rutile tin dioxide, Cu_Sn, M_tot = 2 μ_B at q = -1, M_tot = 1 μ_B at q = -2
functional: HSE
remark: such values missed their lab check
relaxation energy in charge state -1, from the equilibrium geometry of charge state -2: 0.82 eV
Huang–Rhys factor for lattice relaxation after the charge-state change -2 → -1, evaluated in charge state -1: 14
effective mode energy in charge state -1, one-dimensional -1/-2 configuration coordinate: 51 meV
relaxation energy in charge state -2, from the equilibrium geometry of charge state -1: 0.86 eV
Huang–Rhys factor for lattice relaxation after the charge-state change -1 → -2, evaluated in charge state -2: 16
effective mode energy in charge state -2, one-dimensional -1/-2 configuration coordinate: 49 meV

wurtzite aluminum nitride, Ca_Al-V_Al pair, M_tot = 1 μ_B at q = +1, M_tot = 0 μ_B at q = 0
functional: r²SCAN
remark: the same atoms are lower as another defect; such values missed their lab check
relaxation energy in charge state +1, from the equilibrium geometry of charge state 0: 0.53 eV
Huang–Rhys factor for lattice relaxation after the charge-state change 0 → +1, evaluated in charge state +1: 9.0
effective mode energy in charge state +1, one-dimensional +1/0 configuration coordinate: 45 meV
relaxation energy in charge state 0, from the equilibrium geometry of charge state +1: 0.59 eV
Huang–Rhys factor for lattice relaxation after the charge-state change +1 → 0, evaluated in charge state 0: 9.6
effective mode energy in charge state 0, one-dimensional +1/0 configuration coordinate: 49 meV

wurtzite gallium nitride (P6₃mc), V_Ga-Fᵢ pair, M_tot = 0 μ_B at q = -2, M_tot = 1 μ_B at q = -3
functional: r²SCAN
remark: a lower electronic state was found; one charge is never the lowest (negative U); such values missed their lab check
relaxation energy in charge state -2, from the equilibrium geometry of charge state -3: 1.53 eV

diamond cubic silicon (Fd3̄m), Pt_Si-Se_Si pair, M_tot = 0 μ_B at q = +2, M_tot = 1 μ_B at q = +1
functional: HSE
remark: such values missed their lab check
relaxation energy in charge state +2, from the equilibrium geometry of charge state +1: 0.13 eV
Huang–Rhys factor for lattice relaxation after the charge-state change +1 → +2, evaluated in charge state +2: 6.5
effective mode energy in charge state +2, one-dimensional +2/+1 configuration coordinate: 20 meV
relaxation energy in charge state +1, from the equilibrium geometry of charge state +2: 0.13 eV
Huang–Rhys factor for lattice relaxation after the charge-state change +2 → +1, evaluated in charge state +1: 6.4
effective mode energy in charge state +1, one-dimensional +2/+1 configuration coordinate: 20 meV

diamond-cubic Ge (Fd-3m), P on Ge's site next to Sb on Ge's site, net spin 1 μB at charge +1 and 0 μB at charge 0
functional: HISS
remark: one charge is never the lowest (negative U); it has rearranged away from the named sites; the pair isn't bound at some charges; from an extrapolated curve; such values missed their lab check
relaxation energy in charge state 0, from the equilibrium geometry of charge state +1: 0.48 eV

IGZO (P2/m), W_In-Oᵢ pair, cation-ordered structure, In site coordinated by 6 O, average distance 2.19 Å, total magnetic moment 1 μB for q = +2 and 0 μB for q = +1, metastable configuration for q = +2
functional: DD-r2SCAN
remark: one charge is never the lowest (negative U); such values missed their lab check
relaxation energy in charge state +2, from the equilibrium geometry of charge state +1: 1.42 eV
Huang–Rhys factor for lattice relaxation after the charge-state change +1 → +2, evaluated in charge state +2: 69
effective mode energy in charge state +2, one-dimensional +2/+1 configuration coordinate: 18 meV
relaxation energy in charge state +1, from the equilibrium geometry of charge state +2: 1.80 eV
Huang–Rhys factor for lattice relaxation after the charge-state change +2 → +1, evaluated in charge state +1: 72
effective mode energy in charge state +1, one-dimensional +2/+1 configuration coordinate: 22 meV

ferroelectric orthorhombic hafnium oxide, Oᵢ, M_tot = 1 μ_B at q = +1, M_tot = 0 μ_B at q = 0
functional: HISS
remark: one charge is never the lowest (negative U); such values missed their lab check
relaxation energy in charge state +1, from the equilibrium geometry of charge state 0: 1.37 eV
Huang–Rhys factor for lattice relaxation after the charge-state change 0 → +1, evaluated in charge state +1: 39
effective mode energy in charge state +1, one-dimensional +1/0 configuration coordinate: 31 meV
relaxation energy in charge state 0, from the equilibrium geometry of charge state +1: 1.51 eV
Huang–Rhys factor for lattice relaxation after the charge-state change +1 → 0, evaluated in charge state 0: 42
effective mode energy in charge state 0, one-dimensional +1/0 configuration coordinate: 32 meV

HZO (Pc), F_O-Hᵢ pair, O site, 1 Hf + 2 Zr neighbours at a mean 2.11 Å, net moment 0 μB at charge +2 and 1 μB at charge +1
functional: r²SCAN
remark: one charge is never the lowest (negative U); the pair isn't bound at some charges; from an extrapolated curve; such values missed their lab check
relaxation energy in charge state +1, from the equilibrium geometry of charge state +2: 0.43 eV
Huang–Rhys factor for lattice relaxation after the charge-state change +2 → +1, evaluated in charge state +1: 8.9

cubic yttrium oxide, Hᵢ, total magnetization (μB): 1 for q = 0, 0 for q = -1, metastable minimum for q = 0
functional: HISS
remark: one charge is never the lowest (negative U); such values missed their lab check
relaxation energy in charge state 0, from the equilibrium geometry of charge state -1: 1.49 eV
Huang–Rhys factor for lattice relaxation after the charge-state change -1 → 0, evaluated in charge state 0: 41
effective mode energy in charge state 0, one-dimensional 0/-1 configuration coordinate: 33 meV
relaxation energy in charge state -1, from the equilibrium geometry of charge state 0: 1.68 eV
Huang–Rhys factor for lattice relaxation after the charge-state change 0 → -1, evaluated in charge state -1: 44
effective mode energy in charge state -1, one-dimensional 0/-1 configuration coordinate: 35 meV

bixbyite indium oxide (Ia3̄), Se_O, total magnetization (μB): 1 for q = +3, 0 for q = +2, metastable minimum for q = +2
functional: DD-r2SCAN
remark: it has rearranged away from the named sites; one charge is never the lowest (negative U); such values missed their lab check
relaxation energy in charge state +3, from the equilibrium geometry of charge state +2: 1.12 eV
Huang–Rhys factor for lattice relaxation after the charge-state change +2 → +3, evaluated in charge state +3: 58
effective mode energy in charge state +3, one-dimensional +3/+2 configuration coordinate: 17 meV
relaxation energy in charge state +2, from the equilibrium geometry of charge state +3: 1.37 eV
Huang–Rhys factor for lattice relaxation after the charge-state change +3 → +2, evaluated in charge state +2: 69
effective mode energy in charge state +2, one-dimensional +3/+2 configuration coordinate: 18 meV

alpha-quartz SiO2 (P3221), S on O's site next to interstitial Li, net spin 0 μB at charge +1 and 1 μB at charge 0
functional: HSE
remark: a lower electronic state was found; one charge is never the lowest (negative U); the pair isn't bound at some charges; such values missed their lab check
relaxation energy in charge state +1, from the equilibrium geometry of charge state 0: 4.72 eV

monoclinic gallium oxide, P_O, on O bonded to 3 Ga at 1.91 Å on average, magnetization 1 μB per cell at charge +2 and 0 μB per cell at charge +1, not the lowest-energy form at charge +1
functional: r²SCAN
remark: one charge is never the lowest (negative U); such values missed their lab check
relaxation energy in charge state +2, from the equilibrium geometry of charge state +1: 1.03 eV
Huang–Rhys factor for lattice relaxation after the charge-state change +1 → +2, evaluated in charge state +2: 30
effective mode energy in charge state +2, one-dimensional +2/+1 configuration coordinate: 28 meV
relaxation energy in charge state +1, from the equilibrium geometry of charge state +2: 1.10 eV
Huang–Rhys factor for lattice relaxation after the charge-state change +2 → +1, evaluated in charge state +1: 30
effective mode energy in charge state +1, one-dimensional +2/+1 configuration coordinate: 30 meV

3C-silicon carbide, Au_Si, M_tot = 2 μ_B at q = +1, M_tot = 3 μ_B at q = 0
functional: HISS
remark: such values missed their lab check
relaxation energy in charge state +1, from the equilibrium geometry of charge state 0: 0.24 eV
Huang–Rhys factor for lattice relaxation after the charge-state change 0 → +1, evaluated in charge state +1: 3.5
effective mode energy in charge state +1, one-dimensional +1/0 configuration coordinate: 58 meV
relaxation energy in charge state 0, from the equilibrium geometry of charge state +1: 0.26 eV
Huang–Rhys factor for lattice relaxation after the charge-state change +1 → 0, evaluated in charge state 0: 3.5
effective mode energy in charge state 0, one-dimensional +1/0 configuration coordinate: 62 meV

zinc-blende boron nitride, Mg_B, M_tot = 2 μ_B at q = +1, M_tot = 1 μ_B at q = 0
functional: DD-r2SCAN
remark: from an extrapolated curve; such values missed their lab check
relaxation energy in charge state +1, from the equilibrium geometry of charge state 0: 0.37 eV
Huang–Rhys factor for lattice relaxation after the charge-state change 0 → +1, evaluated in charge state +1: 3.4

anatase titanium dioxide, Sc_Ti, M_tot = 0 μ_B at q = +1, M_tot = 1 μ_B at q = 0
functional: HISS
remark: the same atoms are lower as another defect; the spin is unsure; may be a broken-symmetry spin state; such values missed their lab check
relaxation energy in charge state +1, from the equilibrium geometry of charge state 0: 1.51 eV
Huang–Rhys factor for lattice relaxation after the charge-state change 0 → +1, evaluated in charge state +1: 34
effective mode energy in charge state +1, one-dimensional +1/0 configuration coordinate: 41 meV
relaxation energy in charge state 0, from the equilibrium geometry of charge state +1: 1.65 eV
Huang–Rhys factor for lattice relaxation after the charge-state change +1 → 0, evaluated in charge state 0: 34
effective mode energy in charge state 0, one-dimensional +1/0 configuration coordinate: 44 meV

ZB gallium arsenide, Wᵢ, M_tot = 3 μ_B at q = +3, M_tot = 2 μ_B at q = +2
functional: DD-r2SCAN
remark: such values missed their lab check
relaxation energy in charge state +3, from the equilibrium geometry of charge state +2: 0.15 eV
Huang–Rhys factor for lattice relaxation after the charge-state change +2 → +3, evaluated in charge state +3: 10
effective mode energy in charge state +3, one-dimensional +3/+2 configuration coordinate: 14 meV
relaxation energy in charge state +2, from the equilibrium geometry of charge state +3: 0.16 eV
Huang–Rhys factor for lattice relaxation after the charge-state change +3 → +2, evaluated in charge state +2: 9.6
effective mode energy in charge state +2, one-dimensional +3/+2 configuration coordinate: 16 meV